Computed values

r2SCAN+rVV10 run on C5H10Br2O2 [P21/c] finished: bulk modulus = 14 GPa
r²SCAN run on hexagonal ZnSrOTe [P63mc, #186] finished: bulk modulus = 52 GPa